crystal & case & theory & remark & Ru 3d5/2 chemical shift referenced to the substrate's own Ru 3d5/2 line [eV] & initial-state contribution to the Ru 3d5/2 core-level shift relative to the substrate peak [eV] & final-state (screening) contribution to the Ru 3d5/2 binding energy shift from the substrate line [eV] \\
\hline
bare (110) face of RuAl & surface Ru atom (bonded to 6 Al and 4 Ru, and to Mg of the adsorbate; level with the adsorbate-free surface's top heavy atom; one of 2 alike) beside reacted MgCp2 (split into C5H5Mg (on Al and Ru) and C5H5 (on Ru)), areal coverage of 1.00 per square nanometer & r²SCAN ΔSCF on r²SCAN+rVV10 geometries & its lab check passed, but had no case like this; other products may be lower & -0.14 & -0.01 & -0.13 \\